Computed values

Task: estimate the RPBE//r2SCAN+rVV10 result for the reaction H2O(g) → O(surface) + H2(g) on O adsorbed on clean Pd(111), coverage 22.9 nm⁻² (0.79 nm² cell) (remark: r2SCAN+rVV10 missed its lab check; a rebuilt layer, which a real surface needn't reach; its electronic state is in doubt; r2SCAN+rVV10's magnetism here may be an artefact).
Answer: average reaction energy from zero to this coverage 2.05 eV

Task: estimate the transition-state theory on r2SCAN+rVV10 result for one Ar atom in Y₂O₃ glass (at one cell's bottleneck, centred 1.89 Å from the nearest atom of the undisturbed glass, closest contact Ar to O 2.43 Å) (remark: not checked against measurements; a learned potential made the glass; bonds of the glass change; the gas only turns or shifts at the saddle; the barrier is only a lower bound for its path; a lower path may be missing; uncertain by an order of magnitude or more; a real film may be far more permeable).
Answer: log_10 of the 25 °C dilute-gas permeability through that cell, expressed in mol s⁻¹ m⁻¹ Pa⁻¹ -82.1, log_10 of the 200 °C dilute-gas permeability through that cell, expressed in mol s⁻¹ m⁻¹ Pa⁻¹ -57.0 and log_10 of the 400 °C dilute-gas permeability through that cell, expressed in mol s⁻¹ m⁻¹ Pa⁻¹ -44.2

Q: What does r2SCAN+rVV10 give for Ca-Si co-doped h-BN-like AlN (16.7% Ca, 16.7% Si of cation sites), constrained to be planar (clamped to the wurtzite phase's (0001) plane at -1% biaxial strain, one quasi-random Al32Ca8Si8N48 cell)?
A: The ECN(Al) is 3.5, the average bond distance of Al to its bonded neighbors is 1.835 angstrom, the ECN(Ca) is 4.3, the average bond distance of Ca to its bonded neighbors is 2.223 angstrom, the ECN(Si) is 3.7 and the average bond distance of Si to its bonded neighbors is 1.728 angstrom.

Task: estimate the r2SCAN on HSE06 geometries result for the complex formed by a zirconium dopant on an aluminum site and an aluminum vacancy defect in wurtzite AlN (space group No. 186) (charge -1, spin 1/2, about C1 symmetry, nucleus: Al with 4 N at 1.88 to 1.90 Å, 4.6 Å from the atom with the most spin) (remark: the isotropic part lacks core polarization).
Answer: isotropic hyperfine parameter a for ²⁷Al 6.19 MHz and b(²⁷Al) = (A_∥ − A_iso)/2 1.20 MHz

Task: estimate the r2SCAN on PBEsol geometries result for antisite disorder in PtAl (space group No. 198) (long-range order parameter 0.00, where 1 is ordered and 0 random) (remark: the lattice partly rebuilt itself on relaxing; a cell changed shape, which a film might not allow; not fully relaxed).
Answer: approximate relative contribution of aluminum to the PDOS at E_F 14 % and approximate relative contribution of platinum to the PDOS at E_F 87 %

Q: What does DFT (r2SCAN) give for an O atom (bonded to 3 In and 1 Zn; to 2 In and 1 Zn without the defect; 2.51 Å from the defect) at interstitial H (charge -1; as H on metal; nearest metals In at 1.8 Å, In at 2.0 Å, Zn at 2.4 Å, Zn at 2.7 Å and In at 3.2 Å) in amorphous In-Ga-Zn-O (In:Ga:Zn = 2:1:2) (remark: not checked against measurements; a learned potential made the glass; usually not the lowest form at this charge; without the cell's charged background, about 0.2 eV higher per unit of positive charge; with the core hole its sign may differ)?
A: The initial-state contribution to the O 1s binding energy shift from the average over O atoms in the defect-free film is 0.04 eV and the initial-state O 1s core-level binding energy shift relative to the same atom in the defect-free structure is -0.25 eV.

Q: What does DFT (PBEsol) give for the band of the Si-O stretch of OH bonded to Si (mixed with the motion of the slab's own bonds; bend of OH bonded to Si; 2 modes per cell) at the reacting site before the step O-SiMe3* + InMe3 → O-InMe2* + SiMe4 (earlier: SiMe3(NMe2) binds at O-H and loses NMe2 as HNMe2) on α-cristobalite SiO₂(101) surface with 4.9 single silanol groups per nm² (1.6 nm² cell) (remark: not checked against measurements)?
A: The I_IR per cell (E ⊥ surface) is 2.8 km/mol.

Task: estimate the rev-vdW-DF2 result for an ordered monolayer of the carboxylic acid C12H25NO2 (R-COOH → RCOO* + ½ H2, R = 11-aminoundecyl) on bare Pt(111) surface (4.28 molecules per nm², 2 per cell) (remark: this kind of calculation missed its lab check; such changes were mostly too negative).
Answer: work function difference (coated minus uncoated) -2.72 eV

Task: estimate the r2SCAN+rVV10 result for the etch step H(g) → H (on the site's neighbour Si), with the surface's Si-Si parted (the first reaction of H• near the Si-Si back bond of (*Si)2(*SiH)SiH; biaxially strained by +2%) on Si(100)(2×1) with two H atoms per dimer (one on each Si) (1.23 nm² cell) (remark: its k-points omit Γ, so the gap may be too wide).
Answer: energy of the highest occupied state of the initial slab, referenced to vacuum -5.44 eV and LUMO level of the slab before the etch step (E_vac = 0) -3.79 eV

Task: estimate the hybrid DFT (HSE06) result for the SiO₂/4H-SiC(11̄00) interface with one nearby C atom replaced by Si (2.1 Å into the 4H-SiC from interface 2, at a site bonded to 4 Si, Fermi level at the VBM of 4H-SiC, against Si and graphite) (remark: one site in one model; includes a wider rearrangement of the stack; its depth differs with its charge; not checked against measurements).
Answer: formation energy (q = +3) 2.92 eV and formation energy (q = +2) 2.84 eV

Q: What does DFT (r2SCAN) give for an O atom (bonded to 1 In and 3 Zn; 2.82 Å from the defect) at an O vacancy holding one H (charge +1; as H on metal; the missing O was bonded to 2 In and 2 Zn; nearest metals Zn at 1.9 Å, In at 2.0 Å, Zn at 2.3 Å, In at 2.4 Å and Zn at 3.3 Å) in amorphous InZnO_x (In/Zn = 1/2) (remark: such values missed their lab check; a learned potential made the glass)?
A: The ¹⁷O quadrupole coupling constant (C_Q) is 1.56 MHz and the EFG asymmetry parameter η is 0.80.

Task: estimate the PBE0-D3(BJ) on r2SCAN+rVV10 geometries result for one H2O molecule in ZrSiO₄ glass (remark: not checked against measurements; a learned potential made the glass; for the intact gas, which may also react with the glass).
Answer: solution energy at the most stable site (relative to the free gas, negative if bound, median of 5 cells) -1.24 eV

Task: estimate the RPBE on rescaled rev-vdW-DF2 geometries result for subsurface C interstitial in Si-terminated C49-TiSi₂(021) (axes a < c < b, 1.2 C atoms/nm², most stable site 2.37 to 4.73 Å deep) (remark: the same calculation in rev-vdW-DF2 missed its lab check on pure metals; the real surface would probably be partly covered by its own adatoms).
Answer: absorption energy (μ_C = E(CH₄) − 2 E(H₂), gas-phase references, exothermic negative) 3.41 eV and energy referenced to carbon adsorbed on the surface 1.76 eV

Task: estimate the transition-state theory on HSE06-D3(BJ)//r2SCAN+rVV10 result for the reaction OH* → O* + H* (decomposition of an adsorbed fragment; the group's H moves to a surface Si atom that is two bonds from its site, and its O atom bonds to a surface Ge atom that is bonded to its site) at the two atoms of one dimer (Si-OH and Si-H) on otherwise uncovered Si₀.₅Ge₀.₅(001)-2×1, commensurate with the silicon lattice at −2.0% strain (2.36 nm² cell) (remark: r2SCAN+rVV10 missed its lab check on barriers; its electronic state is in doubt; one random arrangement of the alloy).
Answer: lg(k/s⁻¹) at 400 °C 0.2, lg(k/s⁻¹) at 600 °C 3.1, lg(k/s⁻¹) at 800 °C 4.9 and lg(k/s⁻¹) at 1000 °C 6.1

Task: estimate the r2SCAN-D4//rev-vdW-DF2 result for solid Zr(C15H28N3)2(NMe2)2 (C15H28N3 has SMILES CN(C)C(=NC1CCCCC1)[N-]C1CCCCC1) (molecular crystal, space group P21/c, 4 formula units per primitive cell) (remark: the same calculation in rev-vdW-DF2 missed its lab check on differences between like compounds).
Answer: energy of sublimation in the static-lattice approximation 164.3 kJ mol⁻¹, latent heat of sublimation at 298 K, estimated by subtracting 2RT from the static energy 159.3 kJ mol⁻¹ and D4 dispersion correction to the static sublimation energy 119.8 kJ mol⁻¹

Q: What does ωB97M-V/C-PCM//B3LYP-D4 give for H₂O₂/NH₃ oxidation of the Si-Si bond in SiH(OSiH₃)₂-SiH₃, a cluster model of the native oxide on silicon, in water (3 further explicit waters, etchant at 1 mol/L, its parts already together, multistep oxidation) (remark: this method missed its lab check)?
A: The Gibbs energy change ΔG for forming the prereaction complex from the separated reactants at 25 °C is 43.9 kJ mol⁻¹, the ΔG of the adduct intermediate with respect to the separate reactants at 25 °C is 27.8 kJ mol⁻¹, the Gibbs free energy change from the separate reactants to transition state 2 (Si–O bond formation, Si–Si and O–O bond rupture, H transfer) at 25 °C is 57.6 kJ mol⁻¹ and the Gibbs free energy change from the separated reactants to the product complex at 25 °C is -519.2 kJ mol⁻¹.

Task: estimate the hybrid DFT (HSE06) result for interstitial O near the Si(110)/SiO₂ interface (1.7 Å into the Si from interface 1, bonded to 2 Si at charge 0, bonded to 2 Si at charge -2) (remark: one site in one model; shallow levels aren't counted; the defect moves or rebonds away from this site).
Answer: charge state of lowest formation energy over the whole Si band gap 0.00 e

Q: What does HSE06-D3(BJ)//r2SCAN+rVV10 give for the etch step (*Ge)SiH2Cl + H2O(g) → *GeH + SiH2Cl(OH)(g) (H2O breaking the last Si-Ge back bond) on Ge(111):H (1 H per top Ge) (1.25 nm² cell) (remark: r2SCAN+rVV10 missed its lab check on barriers)?
A: The forward barrier from the adsorbed state is 1.24 eV, the saddle-point energy relative to the separated-reactant asymptote is 1.06 eV, the reverse barrier height measured from the adsorbed product state is 1.67 eV and the overall activation energy (maximum energy rise from any state to any later state, desorption included) is 1.24 eV.

Q: What does PBEsol on r2SCAN+rVV10 geometries give for a wurtzite Al₀.₆₇Sc₀.₃₃N(0001) thin-film capacitor with its top and bottom Au(001) electrodes shorted together (8 cation planes thick, ordered alloy with zigzag chains of the rarer cation, fcc Au strained to fit the film, abrupt single-domain model) (remark: the same calculation in r2SCAN+rVV10 missed its lab check; includes any change in the interface's bonding)?
A: The Φ_n(P away from electrode) − Φ_n(P toward electrode) is 0.56 eV.

Task: estimate the ωB97M-V with measured sublimation enthalpies result for the reaction Rh(C2H4)2(acac)(g) + 13/2 H2(g) → Rh(s) + 2 CO(g) + 7 CH4(g) (acac: acetylacetonate) (remark: this method missed its lab check).
Answer: ΔH_r at 298 K -5.61 eV

Q: What does hybrid DFT (HSE06) give for V_O with added S near the a-SiO₂/a-InGaZnO₄ interface (6.4 Å into the amorphous InGaZnO4 from interface 1) (remark: one site in one model; a nearby site is lower; a lower state of another sort isn't counted; a lower structure may be missing; includes a wider rearrangement of the stack; not checked against measurements)?
A: The binding energy with respect to atomic S (positive = exothermic binding), q = +2 → +2 is 2.88 eV.

Task: estimate the LDA on r2SCAN+rVV10 geometries result for an unsupported 8-cation-layer (011) slab cleaved from ferroelectric o-Hf₀.₅Zr₀.₅O₂ (Pca21) (polar axis c, Hf and Zr in alternate planes, at -3% biaxial strain, with 1 × (OH⁻ added on the positive face and H⁺ added on the negative face) per 35 Å² cell) (remark: not checked against measurements; the bare film is only metastable; it may have no barrier to the lower form; only metastable).
Answer: reaction energy ΔE per +/− charge pair deposited on the surfaces of the adsorbate-free slab, with H₂O as reactant (negative if downhill) -4.587 eV

Q: What does r2SCAN+rVV10 give for one In atom on free-standing monolayer h-BN with a single B vacancy, at 6% biaxial tension (remark: this method missed its lab check)?
A: The E_bind at the most favourable binding site, free-atom reference, positive when bound is 7.13 eV, the transition-state energy for penetration relative to the free atom is -7.12 eV, the most favorable site energy measured from bulk indium is -4.48 eV, the saddle-point energy for In permeation through the sheet, relative to bulk In is -4.48 eV, the lowest-energy-site energy with respect to an adatom on the pristine monolayer is -6.74 eV and the energy at the through-sheet saddle point with respect to an adatom on the defect-free sheet is -6.74 eV.

Q: What does LDA on r2SCAN+rVV10 geometries give for a free-standing (001) film of 6 cation layers cut from polar orthorhombic (Pca21) Hf0.5Zr0.5O2 (polar axis c, Hf and Zr in alternate planes, 1×2 cell, with 2 × (OH⁻ added on the positive face and H⁺ added on the negative face), doped with 1 Zn for Hf and 1 O vacancy per 53 Å² cell, dopants in the outermost cation layer at the polarization's positive face) (remark: the same calculation in r2SCAN+rVV10 missed its lab check; the doped film is only metastable; the doped film is only metastable with the dopants in the middle; includes a rearrangement of a face with the dopants in the middle)?
A: The E_seg (vs. film center, < 0 favorable) is -0.887 eV per Zn.